trigonal ZrSSe (space group P3m1) by rSCAN => calculated band gap 0.79 eV; vs expt.: ZrSSe (P-3m1): band gap 1.46 eV (single crystal, n-type, approximate)